DFT results

ωB97M-V//ωB97X-D3(BJ) run on gas-phase dissociation SnMe2(CF3)⁻ → SnMe(CF3) + CH3⁻ (remark: not checked against measurements) finished: fragmentation energy at 0 K = 3.91 eV
ωB97M-V//PBE0-D3(BJ) run on gaseous TaI (remark: spin-orbit coupling is treated only roughly; a ground state's spin is unsure) finished: ground-state spin multiplicity (2S+1) = 3
ωB97M-V/SMD//B3LYP-D4 run on aqueous cleavage of the Si-Si bond of Si(SiH3)(PH2)(OH)-SiH3 (a cluster model of silicon with phosphorus) by HF, 3 added explicit waters, c(etchant) = 1 mol/L, along the associative path (remark: this method missed its lab check) finished: ΔG‡ component at 25 °C from the electronic energy in vacuum = 62.6 kJ mol⁻¹, continuum solvation component of the Gibbs free energy barrier at 25 °C = -26.6 kJ mol⁻¹, zero-point correction to the Gibbs free energy barrier at 25 °C = 5.5 kJ mol⁻¹, thermal contribution to the activation enthalpy (excluding zero-point energy) at 25 °C = -0.6 kJ mol⁻¹, entropy correction (-TΔS) to the Gibbs activation energy at 25 °C = 51.9 kJ mol⁻¹
CCSD(T)//ωB97X-D3(BJ) run on reaction TaO2Cl(g) → TaOCl(g) + O(g) (remark: not checked against measurements; a ground state's spin is unsure; lacks the spin-orbit correction) finished: bond dissociation energy (BDE) at 0 K = 7.00 eV
r2SCAN+rVV10 run on benzene adsorbed on amorphous HfO2 with 6.7 OH per nm², coverage 0.84 per nm², intact (remark: one small patch, and a learned potential made the glass) finished: sum of the net atomic Bader charges over the adsorbate = 0.02 e, vacuum level shift upon adsorption = -0.03 eV
harmonic transition-state theory on RPBE//rev-vdW-DF2 run on the reaction SiCH2CHCH2* → CH2CHCH2* + Si* on Si-terminated NiSi2(111) finished: log10 kf(200 °C) in s⁻¹ = 6.1, log10 kf(300 °C) in s⁻¹ = 7.5, log10 kf(400 °C) in s⁻¹ = 8.4, log10(k_rev/s⁻¹) at 300 °C, per site at unit coverages = 6.4
DFT-r2SCAN run on vacant O site in amorphous In–Ga–Zn oxide (In:Ga:Zn = 3:1:2), 168-atom cell, configuration 2 (remark: a learned potential made the glass; not checked against measurements) finished: average relative energy across all O sites, each only locally relaxed, with the most stable configuration found as zero, charge +2 = 1.48 eV, site-to-site standard deviation of the energy across all O sites, charge state +2, local relaxation only = 0.64 eV
r2SCAN+rVV10 run on SiH3N(CH3)2/Mo(110) (clean surface), molecular adsorption, coverage 0.89 nm⁻² (remark: at best metastable, as a reacted form is lower in r2SCAN+rVV10) finished: sum of the net atomic Bader charges over the adsorbate = -0.66 e, adsorption-induced work function change = -0.64 eV